Simulation summary

[MACE-MPA-0 (machine-learned potential)] Co2NiSi6(10-10) surface in P-3m1, trigonal, film 9.8 angstroms in thickness: E_surf = 1.64 J m-2
[DFT (PBE)] titanium disulfide (TiS2) in I-42d, tetragonal, (110)-oriented surface, film 7.6 angstroms in thickness: valence band maximum below the vacuum level = 6.60 eV
[PW91] orthorhombic PtSi in Pnma, Sb substituting for Si, 25% Sb: N(E) within ~0.4 eV of EF = 0.321 states/eV per atom
[DFT-LDA] rock-salt SrO in Fm-3m, (110) surface, 3.6 Å film: valence band maximum below the vacuum level = 3.49 eV
[DFT (PBEsol)] LiScTe2(11-20) surface in R3m, rhombohedral, film 4.6 angstroms in thickness: calculated direct band gap = 1.675 eV
[optB86b-vdW] hafnium (Hf) in Fm-3m, cubic, (110)-oriented surface, film 14.0 angstroms in thickness: work function φ = 3.52 eV [experiment: Hf (P63/mmc): work function 3.53 eV (thermionic)]
[SevenNet-0+D3(BJ) (machine-learned potential)] lithium bismuthate (LiBiO3) in R-3c, rhombohedral, (11-20)-oriented surface, film 5.5 angstroms in thickness: E_surf = 1.16 J m-2
[DFT (PBE)] Y2ScGaAlN5 in Cm, monoclinic: harmonic average of the effective mass of holes over crystal directions = 0.490 m₀
[PET-MAD-S 1.6 (machine-learned potential)] HfZrCN in R3m, rhombohedral, Na replacing Hf, site fraction 1/7: substitution energy E_sub = 3.83 eV
[DFT (PBE)] face-centered cubic titanium(110) surface, film 10.0 angstroms in thickness: N(E) within ~0.2 eV of EF = 1.605 states/eV per atom
[DFT (PBE)] SiO2 in Pna21, (010) surface, 10.6 Å film: valence band maximum below the vacuum level = 8.09 eV [experiment: SiO2 (amorphous): ionisation energy 9.4 eV]
[DFT (PBE)] NbW2Si6(001) surface in C2/m, monoclinic, film 9.0 angstroms in thickness: work function φ = 4.23 eV
[DFT (PBEsol)] PtCu6 in C2/m, (100) surface, 4.3 Å film: calculated energy band gap = 0.00 eV
[DFT (PBEsol)] Zr2CO in P4/mmm, neutral Zr vacancy (next to 4 C and 2 O), 32-atom cell, from the pure elements: formation energy = 4.53 eV
[DFT (PBE)] hafnium germanate (HfGeO4) in Cmmm, orthorhombic, (100)-oriented surface, film 9.8 angstroms in thickness: EA = 7.06 eV
[MACE-MPA-0 (machine-learned potential)] Fe3PtPdNi(010) surface in Amm2, orthorhombic, film 3.7 angstroms in thickness: E_surf = 1.82 J m-2
[DFT-LDA] titanium monosilicide (TiSi), (100) film, roughly 10 Å in thickness, outermost Si sites occupied by C: work function φ = 3.28 eV
[PBE0@PBE] CsKAgSbCl6 in F-43m, cubic: calculated energy band gap = 3.03 eV
[revPBE+D3(BJ)] rock-salt RbH in Fm-3m, (110) surface, 8.4 Å film: E_surf = 0.40 J m-2
[r2SCAN+D3(BJ)] α2-Ti3Ga, neutral Ga vacancy, 24-site supercell: net spin magnetic moment per cell = 3.004 Bohr magnetons, maximum local spin moment = 0.487 Bohr magnetons
[revPBE] rock-salt LaAs in Fm-3m, (001) surface, 12.2 Å film (remark: doubtful): N(E) within ~0.2 eV of EF = 0.067 states/eV per atom
[BLYP] Y3Pd4 in R-3, rhombohedral: N(E) within ~0.4 eV of EF = 0.526 states/eV per atom
[r2SCAN meta-GGA] Na2PtH6 in Fm-3m: V/N = 10.6 Å³ per atom
[DFT (PBE)] Na2ZnGeO4 in C2/m: lattice constant a = 10.90 angstrom, b = 3.029 angstrom, lattice constant c = 5.326 angstrom, calculated density = 4.764 g/cm³, nearest-neighbor distance averaged over all atoms = 2.073 angstrom, mean Ge–neighbor distance (6 nearest neighbors) = 1.980 angstrom
[DFT (PBE)] GeSi3(11-20) surface in P3m1, trigonal, H-terminated 3.8 Å slab: calculated direct band gap = 3.268 eV
[EAM (force field)] TiCuAl2 in Imm2, orthorhombic (remark: doubtful: it relaxed to a cell whose proportions differ from the given one's by over 8%; without LO-TO splitting): highest optical phonon frequency at Γ = 323 cm^-1
[PBE+D3] Al2BPAs2 in I-4m2, tetragonal: calculated energy band gap = 0.86 eV
[DFT (PBEsol)] Sn5GeSi2 in I-42m, tetragonal: N(E) within ~0.4 eV of EF = 0.059 states/eV per atom, largest normal-mode wavenumber at the simulation cell's Brillouin-zone center = 322.6 cm^-1, mixing enthalpy with respect to P-4m2 Ge3Si and P-4m2 Sn3Si = 8.180 meV/atom
[DFT (PBE)] L10 FePd in P4/mmm, (110) surface, 9.6 Å film: work function φ = 4.55 eV
[PBE+D3(BJ)] rock salt cadmium oxide(001) surface, film 21.2 angstroms in thickness (remark: doubtful: it includes the strain energy of another functional's geometry): E_surf = 0.82 J m-2 [experiment: CdO (Fm-3m): mean surface energy 0.5 J/m² (rough surface enthalpy from heat of dissolution of powder, heat of solution calorimetry)]
[PET-OMat-S (machine-learned potential)] AuCuSn2 in Pnnm, orthorhombic (remark: without LO-TO splitting): highest optical phonon frequency at Γ = 204 cm^-1
[MACE-MPA-0 (machine-learned potential)] manganese disulfide (MnS2) in Pa-3, cubic, (001)-oriented surface, film 5.5 angstroms in thickness: E_surf = 0.67 J m-2